Calculated properties

* Co₂Ni₃Cu [P3̄m1], (0001) slab, 12.1-Å-thick slab: SOGGA work function 4.98 eV